Calculated properties

Task: estimate the PET-MAD-S 1.6 (machine-learned potential) result for ordered LaSi<sub>0.125</sub>Ge<sub>0.875</sub> (space group Cm, #8).
Answer: shear modulus (Hill average) 22.67 GPa, Young's modulus (Hill average) 59.94 GPa, highest zone-centre vibration of the computed cell 215.6 cm⁻¹, energy of mixing from LaGe and LaSi in the Cmcm structure 3.446 meV/atom, Poisson's ratio (Hill average) 0.322 and longitudinal speed of sound in a polycrystal 3.665 km/s